Calculated properties

1. BaBeAsH (space group P4/nmm): r²SCAN enthalpy of formation -0.73 eV per atom
2. WTeO6 (space group P21/c): r²SCAN enthalpy of formation -1.60 eV per atom
3. KSn2Cl5 (space group P21/c): HSEsol enthalpy of formation -1.33 eV per atom
4. FeCrBr4 (space group Pc): r²SCAN+U+rVV10 max. atomic moment 3.61 Bohr magnetons, spontaneous magnetization 0.00 T, energy of the lowest non-ferromagnetic order relative to the ferromagnetic state -8 meV per magnetic atom
5. cesium hexafluorostannate(IV) (space group P-3m1): the RPA on the volume (on PBE's orbitals) equilibrium volume V_0 within the random phase approximation (RPA) 19.13 Å3/atom
6. KCoMnF7 (space group Imma): r²SCAN+U volumetric mass density 3.31 g/cm^3
7. Mg2RuB2 (space group Immm): r²SCAN theoretical band-gap energy 0.00 eV
8. BaLuTa2N5 (space group P4/mmm): r²SCAN enthalpy of formation -1.46 eV per atom